DFT results

According to r2SCAN, LaPdAuGe2(100) surface in #129 (4.4 Å slab) has a nearest-neighbor distance averaged over all atoms of 2.665 Å, a separation of the film's two opposite outermost atomic planes of 2.383 Å and a minimum nearest-neighbour distance of 2.503 Å.
At the HSE06 level, BaNi2Ga2(100) surface in #139 (8.3 Å slab) (remark: doubtful: it includes the strain energy of another functional's geometry) shows a surface energy per unit area of 0.85 J/m².
At the r2SCAN level, Hf4SbAs2P(11-20) surface in #187 (3.8 Å slab) shows a vacuum work function of 4.58 eV.
According to PBEsol, PtNiAl3(11-20) surface in #156 (8.2 Å slab) has a vacuum work function of 4.80 eV.
At the HSE06 level, Cu2InAlS2Se2 in #5 shows an average volume per atom of 21.7 A^3/atom.
According to HSE06, the (100) surface of Ca2ZnNAs in P21/m (12.7 Å film) has a calculated E_g^dir of 1.145 eV.
At the r2SCAN level, the neutral point defect V_N (next to 4 Mo and 1 Ta) in Ta2MoN3 in #26 (periodic cell with 24 atoms) shows a mean radial shift ⟨Δr⟩ of the defect's first neighbours (negative if inward) of -0.049 Å and a greatest distance moved by any host atom of 0.136 Å.
According to PET-OMat-S (machine-learned potential), Cd3ZnS4 in #160 has an average volume per atom of 24.6 A^3/atom.
According to PBEsol, a neutral Pu-on-Na antisite (site 2 of 3) in Na5PuO6 in C2/m (simulation box of 36 atoms) has a total spin magnetic moment of the cell of 10 μB.
According to PBEsol, Ba2Mg2ScBi4 in #12 has an enthalpy of formation of -0.72 eV atom⁻¹.
According to r2SCAN, As substituting for P in Y6SbP2Se3 in P-1 (1 in 6) has an a-axis lattice constant of 4.102 Å, a b-axis lattice constant of 8.286 Å, a c-axis lattice parameter of 9.219 Å, an average distance from the dopant site to its 6 nearest neighbors of 2.863 Å and a ΔV/V (per-atom volumes) of 0.427 %.
At the HSEsol+SOC level, BaSiF6(11-20) surface in #166 (7.2 Å slab) (remark: doubtful: it includes the strain energy of another functional's geometry) shows a surface energy per unit area of 0.28 J/m².
According to r²SCAN+rVV10, the neutral point defect H_i in CsLaPbF6 in #143 (periodic cell with 27 atoms) has a total spin magnetic moment of the cell of 1 μB and a maximum local spin moment of 0.118 μB.
At the MS-PBEl level, the (10-11) surface of SrAs2O6 in P63/mcm (7.9 Å film) shows a calculated E_g^dir of 3.694 eV.
According to r2SCAN, LaAuAgGe2 in #119 has a mean density of states in a window of roughly ±0.4 eV centred on E_F of 0.259 states/eV per atom.
According to HSE06, Ta2Ni3Zn(10-10) surface in #194 (8.4 Å slab) (remark: doubtful: it includes the strain energy of another functional's geometry) has a surface energy per unit area of 2.59 J/m².